First-principles data

According to r2SCAN+rVV10, CuSbTe₃Tl in P2₁/m, #11 has a density of states at the Fermi energy of 0.37 per eV per atom. According to DFT-r2SCAN, CuPt₄Si₃Y₂ in P4̄m2, #115 has an elastic constant C11 of 226 GPa, an elastic constant C12 of 99.5 GPa, an elastic constant C13 of 148 GPa, an elastic constant C33 of 235 GPa, an elastic constant C44 of 47.7 GPa and an elastic constant C66 of 1.3 GPa.